First-principles data

At the DD-RSH-CAM level, O vacancy in RbBe2P3O10 [C2/c] (site 8f at 0.2 0.12 0.6) (remark: further charges may be stable) shows a transition level above valence band (+2/0) of 4.65 eV and a transition level below conduction band (+2/0) of 6.16 eV. According to hybrid DFT (HSE06), Mg on Li's site in Li3AlF6 [Pna21] (site 4a at 0.1 0.05 0) has a transition level above valence band (+1/-1) of 9.02 eV and a transition level below conduction band (+1/-1) of 1.68 eV. According to r2SCAN+U+rVV10, Br8CsH2Mo [P-1] has a nearest neighbours (H–Br) of 1.46 Å, a nearest neighbours (Mo–Br) of 2.48 Å and a nearest neighbours (Cs–Br) of 3.74 Å. According to r2SCAN+rVV10, a (10-11)-oriented Bi4La8SbTe3 surface [R-3m] (outermost layer half a layer of La, subsurface Bi2Te2) has a work function of 2.22 eV.